First-principles data

Q: What does RPBE//r2SCAN+rVV10 give for Nb(110) slab, initially bare, with I surface coverage of 4.3 atoms per square nanometre (0.92 nm² supercell) (remark: r2SCAN+rVV10 missed its lab check on level shifts)?
A: The work function is 3.62 eV and the change in work function from the unmodified surface is -0.77 eV.